Compound; Case; Method; Remark; Result
the reaction SiIOC(CH3)(CHC(CH3)(O))* → acac* + SiI* on Si-terminated NiSi2(111); acac: acetylacetonate; rev-vdW-DF2; not checked against measurements; reaction energy for separately adsorbed reactants and products 0.59 eV
reaction Mo(acac)* + O* → Mo(CH3C(O)CHC(CH2)O)* + OH* on Mo(321); acac: acetylacetonate; optB88-vdW//rev-vdW-DF2; this method puts whole depositions too far uphill; reaction energy for separately adsorbed reactants and products 0.23 eV
Ru(acac)3(ad) → Ru(acac)2(ad) + acac(ad) at the ruthenium (0001) surface; acac: acetylacetonate; optB88-vdW//rev-vdW-DF2; "this method puts whole depositions too far uphill; an adsorbed state has a lower form, perhaps behind a barrier"; reaction energy for separately adsorbed reactants and products -1.63 eV
dissociation of adsorbed CH₂CHCH into adsorbed CHCHCH and H on the Al/Ni-terminated NiAl(110) surface; -; r2SCAN+rVV10//rev-vdW-DF2; not checked against measurements; reaction energy for separately adsorbed reactants and products -0.08 eV
the reaction SiN(CH3)2* → N(CH3)2* + Si* on Si-terminated TaSi2(10-12); -; r2SCAN+rVV10//rev-vdW-DF2; not checked against measurements; reaction energy for separately adsorbed reactants and products -0.21 eV
bare W(110); "reaction [C2H5S]* + HfCl4 → Cl* + [C2H5S]HfCl3 at a full inhibitor layer of ethanethiol (bound by EtSH → C2H5S* + ½ H2; 6.1 per nm²), 1.48 nm² cell"; rev-vdW-DF2//r2SCAN+rVV10; "not checked against measurements; the separated products may be too high"; E(separated products) − E(separated reactants) 1.53 eV
clean TiN (100) facet; "reaction MoCl5 → MoCl5* (between the inhibitors) at a full inhibitor layer of methanethiol (bound by MeSH → CH3S* + ½ H2; 6.2 per nm²), 1.78 nm² supercell"; rev-vdW-DF2//r2SCAN+rVV10; not checked against measurements; adsorbed-product state energy with respect to the isolated reactants -1.83 eV
(101̄4) facet of NiCl₂; ligand transfer Cl* + Al(CH3)3 → CH3* + AlCl(CH3)2, which hands CH3 to a top Ni atom (originally bonded to 5 Cl), 1.44 nm² surface cell; rev-vdW-DF2//r2SCAN+rVV10; "not checked against measurements; its electronic state is in doubt; the product has a lower form"; energy of reaction between the separated reactants and the separated products 0.11 eV